First-principles data

Calculations on a Si dangling bond (backed by three O) with added H near the interface of SiO2 on Si(001) (model 3) (3.6 Å into the amorphous SiO2 from interface 2) with hybrid DFT (HSE06) (remark: one site in one model; shallow levels aren't counted; a lower structure may be missing) yield an equilibrium charge state for any Fermi level position in the Si gap of 0.00 e.